| crystal | case | theory | remark | Co 2p3/2 BE (vs. EF, one-point calibration to experiment) [eV] |
|---|---|---|---|---|
| adsorbate-free Co(0001) | surface Co atom (bonded to 9 Co, and to Cl of the adsorbate; 0.1 Å above the adsorbate-free surface's top heavy atom; one of 4 alike) beside intact adsorbed WCl5, adsorbed at a surface density of 1.19 × 10¹⁴ per cm² | PBEsol ΔSCF on r²SCAN+rVV10 geometries | its lab check passed, but had no case like this; its calibration, in a metal, may not carry over; about the mean of a spin-split line | 778.11 |